Simulation summary

PBEsol run on Lu₂BiSbO₆ [R3, no. 146], (0001) biaxial strain, ε∥ = +1%, ε⊥ = 0 finished: static dielectric constant κ = 14.2
PBEsol run on Na₃La₂AcTe₆ [C2/m, no. 12] finished: static dielectric constant κ = 15.3
r²SCAN+D3(BJ) run on InSbO4 [P21/c] finished: static dielectric constant κ = 11.7
r2SCAN run on chalcopyrite AgAlS2 [I-42d], +2% uniaxial strain along [001] finished: static dielectric constant κ = 7.6
PBEsol run on Sr₄Br₃Cl₅ [Pm, no. 6], applied [100]–[010] shear of +5.4% finished: static dielectric constant κ = 6.3
r2SCAN run on wolframite-type ScTaO₄ [P2/c, no. 13], +1% [100] uniaxial strain finished: static dielectric constant κ = 22.4
PBEsol run on K₂Be₂PAs [P-6m2, no. 187] (remark: doubtful) finished: static dielectric constant κ = 9.8
r2SCAN run on Ag₂ZnSiS₄ [Pc, no. 7], biaxially strained by +1.5% in the (010) plane finished: static dielectric constant κ = 8.9
r²SCAN+D4 run on Al₂S₂BrI [Pmm2, no. 25] finished: static dielectric constant κ = 9.4
r2SCAN run on Na₂SrO₂ [P-3m1, no. 164] finished: static dielectric constant κ = 10.5
r2SCAN run on CaAl₂Ge₂O₈ [P-3, no. 147] finished: static dielectric constant κ = 6.9
SOGGA11 run on B₂PAs [P-4m2, no. 115], at a pressure of 8 GPa (remark: doubtful) finished: static dielectric constant κ = 10.2